Simulation summary

r2SCAN gives a substitutional Ge impurity at the Ga site in SrCuGa2Al [I-4m2, No. 119] (site fraction 1/10) a lattice constant a of 4.239 Å, a lattice constant c of 10.95 Å, a mean distance from the doped site to its 5 nearest neighbours of 2.582 Å and a change in volume per atom of -0.222 %.

r2SCAN gives HfTaGe [P4/nmm] a lattice constant a of 3.834 Å, a lattice constant c of 7.440 Å, a density of 13.12 g/cm³, a mean distance to the nearest neighbour of 2.746 Å and a shortest distance between two atoms of 2.711 Å.

r2SCAN gives a substitutional Zr impurity at the Ti site (site 3 of 3) in Ti3CrAl2C2 [P3m1, No. 156] (site fraction 1/12) a lattice constant a of 3.019 Å, a lattice constant c of 13.45 Å, a mean distance from the doped site to its 3 nearest neighbours of 2.225 Å and a change in volume per atom of 1.845 %.

r2SCAN gives an isolated sheet of Pt2SSe3 a lattice constant a of 3.660 Å, a lattice constant b of 12.68 Å and a height between the outermost atoms of 2.801 Å.

r2SCAN predicts that a substitutional Te impurity at the Bi site (site 2 of 2) in La6As2SbBi3 [P-1, No. 2] (site fraction 1/9) has a lattice constant a of 4.571 Å, a lattice constant b of 9.192 Å, a lattice constant c of 10.26 Å, a mean distance from the doped site to its 6 nearest neighbours of 3.343 Å and a change in volume per atom of -0.391 %.

r2SCAN predicts that Sc4CNSe2 [P2/m, No. 10] has a lattice constant a of 6.000 Å, a lattice constant b of 3.469 Å and a lattice constant c of 6.398 Å.

r2SCAN gives a substitutional Te impurity at the Sb site (site 2 of 6) in In3Ga5Sb8 [Pmm2, No. 25] (site fraction 1/16) a lattice constant a of 4.505 Å, a lattice constant b of 9.002 Å, a lattice constant c of 12.49 Å, a mean distance from the doped site to its 4 nearest neighbours of 2.844 Å and a change in volume per atom of 1.427 %.

r2SCAN predicts that Zr2MoRh [Fm-3m, No. 225] has a lattice constant a of 6.589 Å.